{"compound": "tetragonal intermetallic WPtNi₂", "space_group": "I4̄m2, no. 119", "system": "(1 0 0)-oriented surface, 5.5-Å-thick slab", "method": "MACE-MPA-0 (machine-learned potential)", "E_surf [J m-2]": 2.53}
{"compound": "orthorhombic barium zinc oxide BaZnO₂", "space_group": "Cmcm, no. 63", "system": "neutral O self-interstitial, cell size N_atoms = 32", "method": "hybrid DFT (HSE06)", "calculated largest energy gap near the Fermi level [eV]": 4.059, "calculated HOMO-LUMO gap [eV]": 4.059}
{"compound": "tetragonal zirconium gold germanide ZrAuGe₂", "space_group": "P4/nmm, no. 129", "system": "(1 0 1)-oriented surface, 14.4-Å-thick slab", "method": "SOGGA", "electron work function [eV]": 4.78}
{"compound": "tetragonal ScGeSe", "space_group": "P4/nmm, no. 129", "system": "(1 0 0)-oriented surface, 5.5-Å-thick slab", "method": "PET-OMat-S (machine-learned potential)", "E_surf [J m-2]": 1.08}
{"compound": "MnRuRh2Ga2", "space_group": "Cm", "method": "HSE12s", "net magnetization [μB per atom]": 0.75}
{"compound": "CuGePSe", "space_group": "R3m", "method": "DFT-LDA", "remark": "doubtful: it includes the strain energy of another functional's geometry", "enthalpy of formation [eV/atom]": -0.15}
{"compound": "ceria (CeO₂)", "system": "(1 1 1)-oriented surface, 6.2-Å-thick slab", "method": "hybrid DFT (HSE06)", "calculated band gap E_g [eV]": 3.56, "experiment": "bulk CeO2 (cubic, Fm-3m): band gap = 3.2 eV"}
{"compound": "cubic perovskite FeKF₃", "method": "AM05", "density of states N(E) averaged over approximately E_F ± 0.4 eV [states/eV per atom]": 0.651, "spin polarisation of the electronic states near the Fermi level [%]": -100, "maximum site-projected spin moment [Bohr magnetons]": 3.404, "experiment": "ordered moment = 4.4 μB (perovskite, for Fe, neutron diffraction)"}
{"compound": "B1 InP", "method": "DFT (r2SCAN)", "a-axis length [Å]": 5.495, "crystal density [g/cc]": 5.835, "nearest-neighbor distance averaged over all atoms [Å]": 2.748, "mean bond length at the In site for 6-fold coordination [Å]": 2.748, "experiment": "InP (F-43m): density = 4.787 g/cm³ (300 K)"}
{"compound": "LaMn3Ge2", "space_group": "P63/mmc", "system": "(10-10) surface, 10.5 Å film", "method": "hybrid DFT (HSE06)", "remark": "doubtful: it includes the strain energy of another functional's geometry", "E_surf [J m-2]": 0.66}
{"compound": "cubic CdCsCl₃", "space_group": "Pm3̄m, no. 221", "system": "neutral vacancy on the Cs sublattice, 35-atom host supercell, chemical potentials taken from the elemental phases", "method": "hybrid DFT (HSE06)", "remark": "doubtful: it includes the strain energy of another functional's geometry", "E_form [eV]": 6.29}
{"compound": "orthorhombic intermetallic CuCo₆Pd", "space_group": "Amm2, no. 38", "method": "PET-OMat-S (machine-learned potential)", "average volume per atom [Å^3/atom]": 11.6}
{"compound": "Hf2NiCu3Al2", "space_group": "P3m1", "method": "r2SCAN+rVV10", "remark": "doubtful: it includes the strain energy of another functional's geometry", "enthalpy of formation [eV/atom]": -0.44}
{"compound": "monoclinic AsP", "space_group": "P2₁/m, no. 11", "system": "freestanding sheet, 4-layer-thick film", "method": "optB86b-vdW", "electron affinity [eV]": 4.65}
{"compound": "tetragonal intermetallic Ti₃Fe₄Ga", "space_group": "P4/mmm, no. 123", "system": "(1 1 0)-oriented surface, 6.2-Å-thick slab", "method": "DFT (r2SCAN)", "remark": "doubtful: it includes the strain energy of another functional's geometry", "E_surf [J m-2]": 2.13}
{"compound": "triclinic intermetallic PdAu₇Ag₄", "space_group": "P1̄, no. 2", "system": "neutral vacancy on the Ag sublattice (next to 3 Ag and 9 Au), cell size N_atoms = 24", "method": "DFT-LDA", "density of states N(E) averaged over approximately E_F ± 0.4 eV [states/eV per atom]": 0.295}